Simulation summary

With r2SCAN, we obtain for Mg<sub>2</sub>NH in Fd-3m a formation energy per atom of -0.66 eV/atom.
Calculations on Sr<sub>2</sub>AgAl intermetallic in P2<sub>1</sub>/m with r2SCAN yield a formation energy per atom of -0.23 eV/atom.
With r2SCAN+SOC, we obtain for Ba<sub>2</sub>Mg<sub>2</sub>ScBi<sub>4</sub> intermetallic in C2/m (remark: doubtful: it includes the strain energy of another functional's geometry) a formation energy per atom of -0.83 eV/atom.
Calculations on lanthanum yttrium phosphide (LaY<sub>5</sub>P<sub>6</sub>) in C2/m with PBEsol yield a formation energy per atom of -1.65 eV/atom.
With LDA, we obtain for LaSe<sub>2</sub> (lanthanum diselenide) in P2<sub>1</sub>/c (remark: doubtful: it includes the strain energy of another functional's geometry) a formation energy per atom of -1.77 eV/atom.
Calculations on Zn6S2Te3Se in P1 with vdW-DF-cx (remark: doubtful: it includes the strain energy of another functional's geometry) yield a formation energy per atom of -0.53 eV/atom.
Calculations on CrRh<sub>2</sub> intermetallic in P6<sub>3</sub>/mmc with PBEsol yield a formation energy per atom of -0.11 eV/atom.
With PBEsol, we obtain for ordered Ba<sub>1.5</sub>Sr<sub>0.5</sub>Si<sub>3</sub> in Amm2 a formation energy per atom of -0.46 eV/atom.
With LDA, we obtain for iridium germanide (IrGe<sub>2</sub>) in Fm-3m (remark: doubtful: it includes the strain energy of another functional's geometry) a formation energy per atom of -0.25 eV/atom.
Calculations on YPd<sub>3</sub>Au<sub>4</sub> intermetallic in I4/mmm with MACE-MPA-0 (machine-learned potential) yield a formation energy per atom of -0.44 eV/atom.
With PET-OMat-S (machine-learned potential), we obtain for potassium aluminum sulfide (KAlS<sub>2</sub>) in C2/c a formation energy per atom of -1.31 eV/atom.
Calculations on SnO<sub>2</sub> (tin dioxide) in Pnma with HSE06 yield a formation energy per atom of -1.58 eV/atom. As measured, SnO2 (P42/mnm) has a formation enthalpy of -137.8 kcal/mol (crystalline).
With PET-MAD-S 1.6+D3(BJ) (machine-learned potential), we obtain for potassium silver telluride (KAg<sub>3</sub>Te<sub>2</sub>) in C2/m a formation energy per atom of -0.45 eV/atom.
Calculations on Ta<sub>5</sub>NbMo<sub>6</sub> intermetallic in Immm with PBEsol yield a formation energy per atom of -0.18 eV/atom.
With r2SCAN, we obtain for CsNa<sub>2</sub>TaSe<sub>2</sub>S<sub>2</sub> in Fmm2 a formation energy per atom of -1.34 eV/atom.
With r2SCAN+rVV10, we obtain for TiCuAl intermetallic in P-6m2 a formation energy per atom of -0.32 eV/atom.